Within r2SCAN, MgSbAsO6 (P-31c) is found to have a rms displacement at 298 K (O, c) of 0.073 Å and a rms displacement at 298 K (O, perpendicular to c) of 0.068 Å.
Zr3In (Pm-3m) was studied in r2SCAN, where its electron phonon coupling lambda equals 0.43, its three lowest branches share of lambda equals 36 %, its superconducting temperature equals 0.45 K, its superconducting temperature anisotropic equals 0.50 K, its superconducting temperature by McMillan's formula equals 0.52 K and its superconducting temperature by Allen and Dynes formula equals 0.53 K.
LaOI (P4/nmm) (evaluated at temperature T = 300 K) was studied in r2SCAN+rVV10, where its median speed (heat carriers along the worst direction) equals 0.64 km/s and its median lifetime (heat carriers along the worst direction) equals 14 ps.
Experiment gives BaGeO3 (hexagonal) a refractive index of 1.726 (at 589 nm, greatest principal value). Within HSE06, BaGeO3 (P-62m) is found to have an electronic permittivity of 2.88, a refractive index of 1.70, a birefringence of 0.097, a reflectance below the gap of 0.067 and an electronic polarisability of 8.29 Å³ per formula unit.